Calculated properties

compound, case, functional, remark, result
the reaction CH3NCH* → CH3NC* + H* on Sc/Si-terminated ScSi(010) (axes c < a < b), -, optB88-vdW//rev-vdW-DF2, not checked against measurements, "surface reaction energy ΔE, each adsorbate in its own cell -0.07 eV"
reaction Ru(dmbd)(CO)* → Ru(dmbd)* + CO* on Ru/Si-terminated CsCl-type RuSi(110), "dmbd: 2,3-dimethylbutadiene", rev-vdW-DF2, this method puts whole depositions too far uphill, "surface reaction energy ΔE, each adsorbate in its own cell 0.16 eV"
CH3CH* dissociation into CH3* and CH* on Mo(111), -, RPBE//rev-vdW-DF2, not checked against measurements, "surface reaction energy ΔE, each adsorbate in its own cell -0.34 eV"
amorphous HfO2 surface bearing 6.7 OH groups per nm², "reaction [C6H5S]* + Hf(NMe2)4 → NMe2* + [C6H5S]Hf(NMe2)3 (Hf(NMe2)4 = tetrakis(dimethylamido)hafnium) at a full inhibitor layer of benzenethiol (bound by PhSH + OH* → C6H5S* + H2O; 4.2 per nm²), less one molecule per cell,, simulation cell cross-section 1.19 nm²", r²SCAN+rVV10, not checked against measurements; one patch of a glass that a learned potential made; the separated products may be too high, net reaction energy with reactants and products at infinite separation -0.08 eV
reaction Ti(C2H5)CpCl2* + H* → TiCpCl2* + C2H6* on Al-terminated Al3Ti(110), -, optB88-vdW//rev-vdW-DF2, this method puts whole depositions too far uphill; a bond is so stretched that an adsorbate may be little more than its pieces, "surface reaction energy ΔE, each adsorbate in its own cell -1.18 eV"
CH3CH(CH3)N(ads) → CH3C(CH3)N(ads) + H(ads) on NiSi(111) with mixed Ni/Si termination, -, optB88-vdW//rev-vdW-DF2, not checked against measurements, "surface reaction energy ΔE, each adsorbate in its own cell -0.07 eV"
"H atom transfer from adsorbed CH3NH2 to the Si-terminated CoSi2(111) surface, leaving CH2NH2*", -, RPBE//rev-vdW-DF2, not checked against measurements, "surface reaction energy ΔE, each adsorbate in its own cell 0.73 eV"
the reaction CH2C* → CH2* + C* on N/Ti-terminated TiN(100), -, RPBE//rev-vdW-DF2, not checked against measurements, "surface reaction energy ΔE, each adsorbate in its own cell 2.02 eV"